First-principles data

Compound & Space group & Case & Method & Remark & Result \\
\hline
2H-WSe2 & P63/mmc & Sn on W's site & r2SCAN+rVV10 & this charge state isn't settled & nearest-neighbour distance d_NN of Sn (neighbour: Se), charge 0 2.64 Å; tin displacement from the lattice site in the 0 charge state 0.06 Å \\
alpha-As2Se3 & - & Sn incorporated on the Se sublattice (Sn_Se), on the 4e site with 2 As neighbours at a mean 2.41 Å & HSE06 & - & nearest-neighbour distance d_NN of Sn (neighbour: Se), charge +2 2.77 Å; tin displacement from the lattice site in the +2 charge state 1.70 Å; nearest-neighbour distance d_NN of Sn (neighbour: As), charge 0 2.76 Å; tin displacement from the lattice site in the 0 charge state 0.68 Å; nearest-neighbour distance d_NN of Sn (neighbour: As), charge -1 2.73 Å; tin displacement from the lattice site in the -1 charge state 0.23 Å \\